Computed values

DFT-HSE06 gives CsAuO (I4/mmm, No. 139) an elastic stiffness coefficient c44 of 5.92 GPa, a ν_VRH of 0.329, a longitudinal wave velocity of the polycrystalline aggregate of 2.296 km s⁻¹, a v_t (polycrystal) of 1.160 km s⁻¹ and a Debye characteristic temperature from elastic data of 128.1 K.